Simulation summary

| Crystal | Symmetry | System | Theory | Isotropic ¹³C hyperfine coupling constant [MHz] | ¹³C anisotropic hyperfine parameter b (A∥ = a + 2b) [MHz] | Voronoi spin population of the atom [electrons] | Spin-up minus spin-down s occupation in the atom's PAW sphere [electrons] | p-projected spin magnetization within the atom's PAW sphere [electrons] |
|---|---|---|---|---|---|---|---|---|
| 4H-SiC | - | As_Si-Be_Si complex, 4H polytype, charge 0, spin 1/2, on the hexagonal site of Si and the quasi-cubic site of Si, about C1 symmetry, nucleus: C with 4 Si at 1.89 to 1.90 Å, 2.96 Å from the atom with the most spin | DFT-HSE06 | 12.1 | 6.88 | 0.060 | 0.003 | 0.037 |
| C | Fd-3m, cubic | Pd_C defect, charge 0, spin 1, about C3v symmetry, nucleus: C with 3 C at 1.48 to 1.51 Å and 1 Pd at 1.86 Å, 1.86 Å from the atom with the most spin, mean of 3 alike | DFT-HSE06 | 22.6 | 20.1 | 0.328 | 0.013 | 0.214 |